DFT results

Crystal & Space group & Theory & Excess enthalpy over a mechanical mixture of P63mc SiC and P63mc SiGe [meV/atom] \\
\hline
Si6Ge5C & P31m & HSE06 & 121.8 \\
Si3GeC2 & Cmc21 & RPA@r2SCAN & 245.5 \\